[r²SCAN] AuNiSb4 (space group P4/mmm): reflectivity R(λ = 589 nm) = 71.87 %, n(589 nm) = 2.091, n(193 nm) = 0.963, imaginary part of the refractive index at 193 nm = 2.194